With r²SCAN, we obtain for monolayer GeS in the SnS structure (at -2% biaxial strain, uniform polarization reversal at fixed lattice) (remark: not checked against measurements; the gap closes away from the polar form, so it's sensitive to the k-mesh) a switching barrier of 629.84 meV per 4-atom cell.
Calculations on monolayer SnTe in the SnS structure (at -4% biaxial strain, uniform polarization reversal at fixed lattice) with r²SCAN (remark: not checked against measurements) yield a switching barrier of 0.35 meV per 4-atom cell.